{"compound": "baddeleyite (zirconium(IV) oxide)", "system": "silicon–silicon complex (Si_Zr–Si_Zr), charge -1, spin 1/2, about C1 symmetry, nucleus: Zr with 7 O at 2.02 to 2.29 Å, 3.26 Å from the atom with the most spin", "method": "DFT-HSE06", "remark": "hardly checked against measurements for such a metal; this charge is never the stable one; the orbital term is left out, and may be large; the isotropic part lacks core polarization", "⁹¹Zr dipolar hyperfine term T (A∥ = a_iso + 2T) [MHz]": -3.42}
{"compound": "zircon-type ZrSiO4", "system": "fluorine–fluorine complex (F_O–F_O), charge +1, spin 1/2, about C2 symmetry, nucleus: Zr with 6 O at 2.14 to 2.33 Å and 2 F at 2.32 Å, with the most spin", "method": "r2SCAN on HSE06 geometries", "remark": "hardly checked against measurements for such a metal; this charge is never the stable one; the orbital term is left out, and may be large; the isotropic part lacks core polarization; in a test radical the isotropic part was over 25% off the all-electron value", "⁹¹Zr dipolar hyperfine term T (A∥ = a_iso + 2T) [MHz]": 24.1}
{"compound": "HfZrO4", "space_group": "Pc", "system": "Y on Hf's site next to interstitial H, polar orthorhombic phase, Hf and Zr in alternate (001) planes, charge +1, spin 1/2, about C1 symmetry, nucleus: Zr with 7 O at 2.06 to 2.24 Å, 2.16 Å from the atom with the most spin", "method": "DD-PBE0 on HSE06 geometries", "remark": "the isotropic part lacks core polarization", "⁹¹Zr dipolar hyperfine term T (A∥ = a_iso + 2T) [MHz]": -0.57}
{"compound": "corundum (aluminum(III) oxide)", "system": "zirconium–germanium complex (Zr_Al–Ge_Al), charge -1, spin 1/2, about C3 symmetry, nucleus: Zr with 6 O at 2.01 to 2.18 Å, part of the defect, 2.68 Å from the atom with the most spin", "method": "PBEsol on HSE06 geometries", "remark": "the isotropic part lacks core polarization", "⁹¹Zr dipolar hyperfine term T (A∥ = a_iso + 2T) [MHz]": -9.05}